Simulation summary

## alpha-quartz SiO2 (P3221), As on Si's site next to Mg on Si's site, charge -1, atom: Mg with 4 O at 1.86 to 1.99 Å, part of the defect
PBEsol ΔSCF on r²SCAN geometries results
remark: such values missed their lab check, which had only other elements; the frozen core may make Mg's shifts 10 to 20% too large
Mg 2p core-level binding energy shift relative to substitutional Mg on the Si site in charge state -2: 1.26 eV